At the ωB97M-V//r²SCAN+rVV10 level, the reaction O-H* + Ru(tmm)(CO)3 → O-Ru(CO)3(tmm·H)* (Ru(tmm)(CO)3 = tricarbonyl(trimethylenemethane)ruthenium) at a full inhibitor layer of octylphosphonic acid (bound by OctPO3H2 + OH* → PC8H18O3* + H2O; 0.7 per nm²) on amorphous SiO2 with a methylated surface, used as a model of SiOCH, having 2.8 Si-CH3 and 1.4 OH per square nanometer (1.45 nm² of surface per supercell) (remark: not checked against measurements; one patch of a glass that a learned potential made; the slab may have a lower form) shows a transition-state energy relative to the separated reactants of 1.98 eV, an activation energy from the adsorbed state of 2.67 eV, a transition-state destabilization by the inhibitor (positive if raised), inhibited minus uninhibited surface at their respective best sites of 1.35 eV and a reaction energy to the adsorbed products, relative to the separated reactants of 0.76 eV.